1. galena (PbS) in Fm-3m, +1.5% biaxial strain in the (001) plane: GW (G0W0@PBE) calculated smallest direct gap 0.888 eV; vs observed: unstrained PbS (rocksalt, Fm-3m): smallest direct gap = 0.41 eV (300 K, direct)
2. indium gallium nitride (InGa5N6) in R3, +1.6% biaxial strain in the (11-20) plane: HSE06@PBE calculated smallest direct gap 2.073 eV
3. GeSi3O8 in C2, -2% biaxial strain in the (001) plane: HSE06@PBE calculated smallest direct gap 6.581 eV
4. BiAlO3 in R3m, +1.5% biaxial strain in the (0001) plane: DFT (LDA) calculated smallest direct gap 2.512 eV